HSE06 ΔSCF on r2SCAN+rVV10 geometries predicts that an N atom (in C9H24N3Zr; bonded to 2 C and Zr; N-C 1.45 Å, N-Zr 2.03 Å; one of 2 alike) of the adsorbed product of the step O-H* + Zr(NEtMe)4 → O-Zr(NEtMe)3* + HNEtMe on amorphous Ta2O5 with 4.7 OH per nm² (coverage 0.79 per nm²) (remark: not checked against measurements; one small patch, and a learned potential made the glass; the surface is metastable, as it has a lower form; the product may have lower forms) has a N 1s core-level shift (CLS) referenced to N bonded to 2 C and Zr in a free Zr(NMeEt)4 molecule of -0.32 eV.
r2SCAN ΔSCF on r2SCAN+rVV10 geometries predicts that an N atom (in a molecule with no bond to the surface; bonded to 2 C and Si; accepting an H bond from O; one of 2 alike) of intact adsorbed SiMe2(NMe2)2 on hydroxylated α-Al<sub>2</sub>O<sub>3</sub>(0001) (15.3 bridging OH/nm²) (coverage 0.73 per nm²) (remark: not checked against measurements) has a N 1s XPS chemical shift vs. N bonded to 2 C and one Si in gas-phase BDMADMS of -0.44 eV, an initial-state component of the N 1s chemical shift with respect to N with one Si and 2 C neighbours in bis(dimethylamino)dimethylsilane vapour of 0.42 eV and a N 1s ΔE<sub>B</sub>, final-state part (ref. N bonded to 2 C and 1 Si in SiMe2(NMe2)2 gas) of -0.86 eV.
r2SCAN ΔSCF predicts that the C<sub>B</sub>–C<sub>B</sub> pair in boron nitride (BN) (space group F-43m, No. 216) (charge 0, atom: N with 3 B at 1.48 to 1.49 Å, 2.3 Å from the defect) (remark: such values missed their lab check) has a N 1s core-level binding energy shift from the defect-free crystal of -2.11 eV, an initial-state contribution to the N 1s core-level shift relative to the perfect crystal of -2.15 eV and a core-hole screening component of the nitrogen 1s XPS chemical shift vs. the defect-free crystal of 0.04 eV.
r2SCAN ΔSCF on HSE06 geometries predicts that an N atom (bonded to 4 Ga at 1.93 to 1.97 Å; 2.3 Å from the defect's centre; 3.8 Å into the Al0.25Ga0.75N from the interface at the metal face (0001) of Al0.25Ga0.75N) at interstitial H (charge -1; 5.1 Å into the Al0.25Ga0.75N from the interface at the metal face (0001) of Al0.25Ga0.75N) in a stack of Al<sub>0.25</sub>Ga<sub>0.75</sub>N with Si<sub>3</sub>N<sub>4</sub> films on its polar faces (remark: atoms' shifts narrowly missed their lab check; one small model of the interface) has a N 1s core-level shift (CLS) referenced to the same atom in the defect-free cell of -0.57 eV.